We ran GGA-PBEsol on triclinic W₂Nb₂CN₂ (P1, No. 1) and found that its formation energy is -0.58 eV/atom.
When monoclinic Mo₆TaNb₂ (C2/m, No. 12) is calculated with SevenNet-l3i5 (machine-learned potential), the formation energy is -0.13 eV/atom.
We ran GGA-PBEsol on WMoRuCo (Pmm2) and found that its formation energy is 0.07 eV/atom.
When orthorhombic SnHf₃ (Cmcm, No. 63) is calculated with GGA-PBEsol, the formation energy is -0.30 eV/atom.
When monoclinic Ag₃Ca₂BaO₆ (C2/m, No. 12) is calculated with HSE (remark: doubtful: it includes the strain energy of another functional's geometry), the formation energy is -1.34 eV/atom.
We ran GGA-PBEsol on monoclinic Cd₂FeSeTe₂ (C2/m, No. 12) and found that its formation energy is -0.09 eV/atom.
When tetragonal CuCaSb₂ (P4/nmm, No. 129) is calculated with GGA-PBEsol, the formation energy is -0.51 eV/atom.
When rhombohedral manganese disulfide (R-3m, No. 166) is calculated with rev-vdW-DF2, the formation energy is -0.69 eV/atom. As measured, MnS2 (Pa-3) has a formation enthalpy of -53.5 kcal/mol, or -0.773 eV/atom (298 K).
We ran LDA on orthorhombic GaZn₂Ge (Pmma, No. 51) (remark: doubtful: it includes the strain energy of another functional's geometry) and found that its formation energy is 0.11 eV/atom.
When cubic Sn₃MgN₄ (Pm-3m, No. 221) is calculated with GGA-PBEsol, the formation energy is 0.08 eV/atom.
We ran r²SCAN on famatinite-type GaIn₃As₄ and found that its formation energy is -0.40 eV/atom.
We ran MS-B86bl on HfPtO4 (Cmmm) and found that its formation energy is -1.84 eV/atom.
We ran GGA-PBEsol on tetragonal InNi₂Pt (I-4m2, No. 119) and found that its formation energy is -0.20 eV/atom.
We ran r²SCAN on cubic GaNiIrCd (F-43m, No. 216) and found that its formation energy is -0.08 eV/atom.
We ran revTPSS on trigonal Pb₃Ge₃S₂Se₄ (P-3m1, No. 164) (remark: doubtful: it includes the strain energy of another functional's geometry) and found that its formation energy is -0.39 eV/atom.
When WMoTe4 (Amm2) is calculated with r2SCAN+rVV10, the formation energy is -0.18 eV/atom.
We ran HSE on orthorhombic FeK₂Se₂ (Ibam, No. 72) and found that its formation energy is -1.07 eV/atom.
We ran GGA-PBEsol on rhombohedral Au₃Na₂CsSb₂ (R-3m, No. 166) and found that its formation energy is -0.38 eV/atom.
We ran SCAN+rVV10 on rhombohedral LaFBr₂ (R3m, No. 160) and found that its formation energy is -3.21 eV/atom.
We ran GGA-PBEsol on orthorhombic AuAgNa₈Br₆ (Immm, No. 71) and found that its formation energy is -1.19 eV/atom.
When PbTa2O6 (Pmma) is calculated with mBEEF (remark: doubtful: it includes the strain energy of another functional's geometry), the formation energy is -2.67 eV/atom.
We ran PET-OMat-S (machine-learned potential) on orthorhombic Co₅Ta₃ (Cmmm, No. 65) and found that its formation energy is -0.18 eV/atom.
When tetragonal ScInNa₂Se₄ (I-4, No. 82) is calculated with PET-OMAD-S+D3(BJ) (machine-learned potential) (remark: doubtful: it relaxed to a cell whose proportions differ from the given one's by over 8%), the formation energy is -1.01 eV/atom.
When triclinic InAlAg₂STe₃ (P1, No. 1) is calculated with LDA (remark: doubtful: it includes the strain energy of another functional's geometry), the formation energy is -0.28 eV/atom.
When Y2AuZn3 (P4mm) is calculated with HSE, the formation energy is -0.38 eV/atom.
We ran MS0 on TaSn2S3Te2Se (Cm) (remark: doubtful: it includes the strain energy of another functional's geometry) and found that its formation energy is -0.38 eV/atom.
We ran r²SCAN on trigonal Zn₃Cd₃SeTe₅ (P3m1, No. 156) and found that its formation energy is -0.56 eV/atom.
When orthorhombic NiCoPdV (Pmmm, No. 47) is calculated with GGA-PBEsol, the formation energy is -0.16 eV/atom.
We ran GGA-PBEsol on Nb7C2N5 (Immm) (Immm order with 29% unlike pairs) and found that its formation energy is -1.06 eV/atom.
We ran r²SCAN on hexagonal AlW₂C (P6₃/mmc, No. 194) and found that its formation energy is 0.01 eV/atom.
We ran r²SCAN on monoclinic Ga₃InO₆ (Cm, No. 8) and found that its formation energy is -1.95 eV/atom.
We ran optB86b-vdW on orthorhombic MnMg₃O₄ (Pmmm, No. 47) (remark: doubtful: it includes the strain energy of another functional's geometry) and found that its formation energy is -2.58 eV/atom.